crystal	symmetry	system	method	remark	formation energy [eV]
CaPd₂Sn	Pmmn, no. 59	point defect Pd_Sn⁰, 32-atom cell, μ_i = μ_i(pure element)	mBEEF	doubtful: it includes the strain energy of another functional's geometry	1.39
N₅Ta₄V	P6̄m2, no. 187	point defect Vac_Ta⁰ (site 2 of 2), 40-atom cell, μ_i = μ_i(pure element)	PBEsol	-	3.91
BaSrTe₂	R3̄m, no. 166	point defect V_Te⁰, 28-atom cell, μ_i = μ_i(pure element)	PET-OMat-S (machine-learned potential)	-	3.90
In₃Mg₂Rh	Pmma, no. 51	point defect Oᵢ⁰, 24-atom cell, μ_i = μ_i(pure element)	MACE-MPA-0 (machine-learned potential)	-	-2.15
Sc₃YZn₈	P3m1, no. 156	point defect Zn_Sc⁰ (next to 3 Sc, 1 Y and 12 Zn), 36-atom cell, μ_i = μ_i(pure element)	LDA	doubtful: it includes the strain energy of another functional's geometry	1.11
Sr2Ir3CuGa4	P-4m2	neutral Sr vacancy, 30-atom cell, from the pure elements	PET-MAD-S 1.6 (machine-learned potential)	-	3.52
Ru2CoPtAl4	Cmmm	neutral Pt-on-Ru antisite, 32-atom cell, from the pure elements	BEEF-vdW	doubtful: it includes the strain energy of another functional's geometry	-0.80
FeLiO₃	R3̄, no. 148	point defect V_Li⁰, 40-atom cell, μ_i = μ_i(pure element)	r2SCAN	-	5.64
Ga₄Ir₃Pt	P4/mmm, no. 123	point defect Ga_Pt⁰, 32-atom cell, μ_i = μ_i(pure element)	r²SCAN+D3(BJ)-ATM+SOC	doubtful: it includes the strain energy of another functional's geometry	1.99
CuFe₂Sc₅	Fmmm, no. 69	point defect V_Fe⁰, 32-atom cell, μ_i = μ_i(pure element)	vdW-DF-C09	doubtful: it includes the strain energy of another functional's geometry	0.71
Al₂BiFeO₆	R3, no. 146	point defect V_Al⁰ (site 2 of 2), 40-atom cell, μ_i = μ_i(pure element)	r²SCAN+rVV10	not the ground state	9.28
Cd₂CuInSe₄	Cm, no. 8	point defect Cd_In⁰, 32-atom cell, μ_i = μ_i(pure element)	vdW-DF2	doubtful: it includes the strain energy of another functional's geometry	0.15
SnGe2Si4	R3m	neutral Si vacancy (site 2 of 8), 42-atom cell, from the pure elements	TM	doubtful: it includes the strain energy of another functional's geometry	1.15
Pb₈S₅SeTe₂	P2/m, no. 10	point defect Te_S⁰ (site 3 of 3), 32-atom cell, μ_i = μ_i(pure element)	r²SCAN+SOC	doubtful: it includes the strain energy of another functional's geometry	0.26
Cu₄Ga₃PtY₂	P4̄m2, no. 115	point defect Ga_Y⁰, 30-atom cell, μ_i = μ_i(pure element)	HSE06	doubtful: it includes the strain energy of another functional's geometry	2.80
Al₉Cu₄Ni₂	P3̄m1, no. 164	point defect V_Cu⁰ (next to 8 Al and 3 Cu), 45-atom cell, μ_i = μ_i(pure element)	PBEsol	-	0.72
C₃NS₄Y₈	R3̄m, no. 166	point defect V_S⁰ (site 1 of 2), 32-atom cell, μ_i = μ_i(pure element)	HSE06	doubtful: it includes the strain energy of another functional's geometry	4.93
CdHg₅Se₂Te₄	Cm, no. 8	point defect Te_Se⁰ (next to 4 Hg), 36-atom cell, μ_i = μ_i(pure element)	LDA	doubtful: it includes the strain energy of another functional's geometry	0.01
As₂Au₃CsRb₂	R3̄m, no. 166	point defect Cs_Rb⁰, 32-atom cell, μ_i = μ_i(pure element)	HSE06	doubtful: it includes the strain energy of another functional's geometry	0.05
MgCdZn6Se8	P-4m2	neutral Zn vacancy (site 1 of 2), 32-atom cell, from the pure elements	MACE-MPA-0 (machine-learned potential)	-	2.27
Al₁₀Nb₃Ti₃	Cmmm, no. 65	point defect Ti_Al⁰ (next to 8 Al and 4 Nb), 32-atom cell, μ_i = μ_i(pure element)	LDA	doubtful: it includes the strain energy of another functional's geometry	0.08
CuIn₄Ir	P4/mmm, no. 123	point defect V_Ir⁰, 24-atom cell, μ_i = μ_i(pure element)	PET-MAD-S 1.6 (machine-learned potential)	-	1.05
NTaTi₃	Pm3̄m, no. 221	point defect V_Ta⁰, 40-atom cell, μ_i = μ_i(pure element)	HSE06	doubtful: it includes the strain energy of another functional's geometry	2.31
Br₄K₂Zn	P2₁/m, no. 11	point defect V_K⁰ (site 2 of 2), 28-atom cell, μ_i = μ_i(pure element)	MACE-MPA-0 (machine-learned potential)	-	3.44
GePt₂Y	P6₃/mmc, no. 194	point defect Ge_Y⁰, 32-atom cell, μ_i = μ_i(pure element)	r2SCAN	-	3.66
Ga3AlP2As2	Pm	neutral Ga vacancy (site 1 of 3), 32-atom cell, from the pure elements	SevenNet-l3i5 (machine-learned potential)	-	2.88
PtZn₃	Pm3̄m, no. 221	point defect Zn_Pt⁰, 32-atom cell, Pt-rich growth conditions	HSE06	doubtful: it includes the strain energy of another functional's geometry	2.52
AlIrMo₅Ru	Pmm2, no. 25	point defect Ir_Ru⁰, 32-atom cell, μ_i = μ_i(pure element)	PET-OMat-S (machine-learned potential)	-	-0.06
ScHf3Zn8	P3m1	neutral Zn vacancy (site 2 of 4), 36-atom cell, from the pure elements	SOGGA	doubtful: it includes the strain energy of another functional's geometry	2.27
Pd₂Si₂Zr	I4/mmm, no. 139	point defect V_Si⁰, 25-atom cell, μ_i = μ_i(pure element)	HSE06	doubtful: it includes the strain energy of another functional's geometry	2.31
Al₄Nb₂Ni₃Ru₃	P1, no. 1	point defect Ru_Ni⁰ (site 2 of 3), 36-atom cell, μ_i = μ_i(pure element)	HSE06	doubtful: it includes the strain energy of another functional's geometry	-0.80
BaIrO₆Pt	P312, no. 149	point defect Baᵢ⁰, 27-atom cell, μ_i = μ_i(pure element)	SevenNet-0 (machine-learned potential)	-	-3.43